GGA-PBEsol predicts that cobalt arsenic sulfide (P21/c) has a N(E) within ~0.4 eV of E_F of 0.164 states/eV per atom.
MACE-MPA-0 (machine-learned potential) gives Be2HgZnS4 (Cm) a mean atomic volume of 18.7 A^3/atom.
MS-B86bl gives NiSiS (Pca21) (same cell size and shape as PtSiS) (remark: doubtful) a CBM effective mass of 0.26 mₑ.
EAM (force field) gives Fe2Co5Ni5 (C2/m) a lowest ω_opt(Γ) (< 0 if imaginary) of 146.6 cm^-1.